Simulation summary

Compound, System, Method, Remark, Result
gas-phase reaction Mo(MeCp)(CO)2(NO) + Si(NH2)4 → Mo(NHSi(NH2)3)(CO)2(NO) + MeCpH, second reactant: a molecular model of an amino group; surface modeled: silicon nitride; MeCpH: 1-methylcyclopentadiene, PW6B95-D3(BJ)//ωB97X-D3(BJ) (ωB97X-V for some structures), "not checked against measurements; the saddle lies below the separated products; another of the model's groups binds in the highest saddle, which may lie too low", ΔH‡(298 K) relative to separated reactants on the singlet surface 101.5 kJ/mol
vapor-phase ligand metathesis of SiH₃N(CH₃)₂ with SiCl(CH₃)₃ giving SiH₂ClN(CH₃)₂ and SiH(CH₃)₃, -, r²SCAN-D4//ωB97X-D3(BJ), not checked against measurements, ΔH‡(298 K) relative to separated reactants on the singlet surface 149.0 kJ/mol
gas-phase reaction NbCl₃I₂ + HI → NbCl₂I₃ + HCl, -, CCSD(T)//ωB97X-D3(BJ), "the same calculation in ωB97M-V missed its lab check on activation energies; its basis overbinds saddles with such heavy atoms, so the barrier is probably too low", ΔH‡(298 K) relative to separated reactants on the singlet surface 20.2 kJ/mol
gas-phase oxidative addition Ir(EtCp)(CO) + CH3OH → IrH(CH3O)(EtCp)(CO), -, PBE0-D3(BJ)//ωB97X-D3(BJ), the same calculation in ωB97M-V missed its lab check on activation energies; strong spin-orbit coupling is left out, ΔH‡(298 K) relative to separated reactants on the singlet surface -42.7 kJ/mol
gas-phase reaction SiH₂Cl₂ + HBr → SiH₂BrCl + HCl, -, PBE0-D3(BJ)//ωB97X-D3(BJ), the same calculation in ωB97M-V missed its lab check on activation energies, ΔH‡(298 K) relative to separated reactants on the singlet surface 126.3 kJ/mol
gas-phase protolysis Ni(CH2CHCH2)Cp + CH3SH → Ni(CH2CHCH2)(CH3S) + CpH, -, PW6B95-D3(BJ)//ωB97X-D3(BJ), "the same calculation in ωB97M-V missed its lab check on activation energies; the saddle lies below the separated products; part of the path wasn't followed, so the barrier may be higher", ΔH‡(298 K) relative to separated reactants on the singlet surface 58.9 kJ/mol
the gas-phase protolysis SiH3N(CH3)2 + H2O2 → SiH2(N(CH3)2)(OOH) + H2, -, CCSD(T)//ωB97X-D3(BJ), the same calculation in ωB97M-V missed its lab check on activation energies, ΔH‡(298 K) relative to separated reactants on the singlet surface 134.4 kJ/mol
vapor-phase ligand metathesis of SiF₄ with GeH₄ giving SiHF₃ and GeH₃F, -, PBE0-D3(BJ)//ωB97X-D3(BJ), not checked against measurements, ΔH‡(298 K) relative to separated reactants on the singlet surface 184.4 kJ/mol
abstraction reaction RhCl(CO)₂ + GeH₃ → Rh(CO)₂ + GeH₃Cl in the gas phase, -, PW6B95-D3(BJ)//ωB97X-D3(BJ), the same calculation in ωB97M-V missed its lab check on activation energies; the saddle lies below the separated products, 298 K activation enthalpy for the doublet channel measured from the separated-reactant asymptote -91.3 kJ/mol
vapor-phase ligand metathesis of Ti(CH₃)Cl₃ with SiH₂Cl₂ giving TiH(CH₃)Cl₂ and SiHCl₃, -, PBE0-D3(BJ)//ωB97X-D3(BJ), not checked against measurements, ΔH‡(298 K) relative to separated reactants on the singlet surface 105.3 kJ/mol
the gas-phase oxidative addition Pt(CH3)2(CO)2 + CH3OH → PtH(CH3O)(CH3)2(CO)2, -, ωB97M-V//ωB97X-D3(BJ), this method missed its lab check on activation energies, ΔH‡(298 K) relative to separated reactants on the singlet surface 280.8 kJ/mol
the gas-phase protolysis TaCp(CO)4 + CH3OH → Ta(CH3O)(CO)4 + CpH, -, r²SCAN-D4//ωB97X-D3(BJ), the same calculation in ωB97M-V missed its lab check on activation energies; the saddle lies below the separated products, ΔH‡(298 K) relative to separated reactants on the singlet surface 84.9 kJ/mol
abstraction reaction W(CH₃)₆ + NH₂ → W(CH₂)(CH₃)₅ + NH₃ in the gas phase, -, PW6B95-D3(BJ)//ωB97X-D3(BJ), the same calculation in ωB97M-V missed its lab check on activation energies, 298 K activation enthalpy for the doublet channel measured from the separated-reactant asymptote 7.5 kJ/mol
gas-phase reaction Si(CH₃)₄ + HI → SiI(CH₃)₃ + CH₄, -, CCSD(T)//ωB97X-D3(BJ), "the same calculation in ωB97M-V missed its lab check on activation energies; its basis overbinds saddles with such heavy atoms, so the barrier is probably too low", ΔH‡(298 K) relative to separated reactants on the singlet surface 143.3 kJ/mol
"OsO₄ + HI → OsO₃(OH)I (addition, gas phase)", -, CCSD(T)//ωB97X-D3(BJ), "not checked against measurements; its basis overbinds saddles with such heavy atoms, so the barrier is probably too low", ΔH‡(298 K) relative to separated reactants on the singlet surface 82.6 kJ/mol
gas-phase reaction MoO2(acac)2 + SiH(NH2)3 → MoH(O)2(acac) + Si(NH2)3(OC(CH3)(CHC(O)(CH3))), second reactant: a molecular model of a hydride on nitride; surface modeled: silicon nitride; acac: acetylacetonate, PBE0-D3(BJ)//ωB97X-D3(BJ) (ωB97X-V for some structures), "not checked against measurements; part of the path wasn't followed, so the barrier may be higher", ΔH‡(298 K) relative to separated reactants on the singlet surface 101.9 kJ/mol
the gas-phase ligand exchange AlH(CH3)Cl + SiH4 → AlH2Cl + SiH3CH3, -, r²SCAN-D4//ωB97X-D3(BJ), not checked against measurements, ΔH‡(298 K) relative to separated reactants on the singlet surface 85.3 kJ/mol
gas-phase oxidative addition Ru(PhEt) + H2S → RuH(PhEt)(SH), PhEt: ethylbenzene, PW6B95-D3(BJ)//ωB97X-D3(BJ) (ωB97X-V for some structures), the same calculation in ωB97M-V missed its lab check on activation energies; spin-contaminated, ΔH‡(298 K) relative to separated reactants on the singlet surface -53.1 kJ/mol
gas-phase abstraction Sc(Me-amd)Cp2 + H → Sc(CH3NC(CH2)NCH3)Cp2 + H2, "Me-amd: N,N'-dimethylacetamidinate", r²SCAN-D4//ωB97X-D3(BJ), the same calculation in ωB97M-V missed its lab check on activation energies, 298 K activation enthalpy for the doublet channel measured from the separated-reactant asymptote -1.2 kJ/mol
gas-phase ligand exchange Cu(P(CH3)3)(acac) + Zn(C2H5)2 → Cu(P(CH3)3)(C2H5) + Zn(C2H5)(acac), acac: acetylacetonate, ωB97M-V//ωB97X-D3(BJ), not checked against measurements; the saddle lies below the separated products; a lower saddle may exist, ΔH‡(298 K) relative to separated reactants on the singlet surface -28.0 kJ/mol
the gas-phase oxidative addition Pt(CH3)2(cod) + Cl2 → Pt(CH3)2(cod)Cl2, "cod: 1,5-cyclooctadiene", PBE0-D3(BJ)//ωB97X-D3(BJ), the same calculation in ωB97M-V missed its lab check on activation energies, ΔH‡(298 K) relative to separated reactants on the singlet surface 87.7 kJ/mol
gas-phase reaction WF₆ + PH₃ → W(PH₂)F₅ + HF, -, PW6B95-D3(BJ)//ωB97X-D3(BJ), the same calculation in ωB97M-V missed its lab check on activation energies, ΔH‡(298 K) relative to separated reactants on the singlet surface 161.3 kJ/mol
the gas-phase oxidative addition PtCl2(CO) + SiHCl3 → PtH(SiCl3)Cl2(CO), -, r²SCAN-D4//ωB97X-D3(BJ), the same calculation in ωB97M-V missed its lab check on activation energies, ΔH‡(298 K) relative to separated reactants on the singlet surface -31.7 kJ/mol
vapor-phase ligand metathesis of NbH₂F₃ with AlH₃ giving NbH₃F₂ and AlH₂F, -, PBE0-D3(BJ)//ωB97X-D3(BJ), not checked against measurements; the saddle lies below the separated products, ΔH‡(298 K) relative to separated reactants on the singlet surface -108.3 kJ/mol
vapor-phase ligand metathesis of TaBr₅ with GeH₄ giving TaHBr₄ and GeH₃Br, -, PBE0-D3(BJ)//ωB97X-D3(BJ), not checked against measurements, ΔH‡(298 K) relative to separated reactants on the singlet surface 72.7 kJ/mol
the gas-phase protolysis Pt(CH2CHCH2)2 + HBr → Pt(CH2CHCH2)Br + CH3CHCH2, -, ωB97M-V//ωB97X-D3(BJ), this method missed its lab check on activation energies, ΔH‡(298 K) relative to separated reactants on the singlet surface 57.1 kJ/mol
gas-phase protolysis of the aluminum complex Al(N(CH₃)₂)3 by N₂H₄ to give Al(N(CH₃)₂)2(NH₂NH) + HN(CH₃)₂, -, PBE0-D3(BJ)//ωB97X-D3(BJ), the same calculation in ωB97M-V missed its lab check on activation energies; the saddle lies below the separated products; a lower saddle may exist, ΔH‡(298 K) relative to separated reactants on the singlet surface -35.9 kJ/mol
vapor-phase ligand metathesis of GaF₃ with GeH₄ giving GaHF₂ and GeH₃F, -, PBE0-D3(BJ)//ωB97X-D3(BJ), not checked against measurements, ΔH‡(298 K) relative to separated reactants on the singlet surface 20.5 kJ/mol
the gas-phase insertion SiH(CH3)3 + SiF2 → CH3Si(CH3)2SiHF2, -, ωB97M-V//ωB97X-D3(BJ), this method missed its lab check on activation energies, ΔH‡(298 K) relative to separated reactants on the singlet surface 100.8 kJ/mol
gas-phase abstraction Cu(P(CH3)3)(acac) + OH → Cu(P(CH2)(CH3)2)(acac) + H2O, acac: acetylacetonate, ωB97M-V//ωB97X-D3(BJ), this method missed its lab check on activation energies, 298 K activation enthalpy for the doublet channel measured from the separated-reactant asymptote -63.0 kJ/mol
protolysis MoOCl₄ + CH₃C(O)OH → MoO(CH₃C(O)O)Cl₃ + HCl (gas phase), -, CCSD(T)//ωB97X-D3(BJ), "the same calculation in ωB97M-V missed its lab check on activation energies; its basis overbinds saddles with such heavy atoms, so the barrier is probably too low", ΔH‡(298 K) relative to separated reactants on the singlet surface -13.8 kJ/mol
gas-phase reaction Ta(CH₃O)₂I₃ + CH₃OH → Ta(CH₃O)₃I₂ + HI, -, PBE0-D3(BJ)//ωB97X-D3(BJ), the same calculation in ωB97M-V missed its lab check on activation energies, ΔH‡(298 K) relative to separated reactants on the singlet surface -2.9 kJ/mol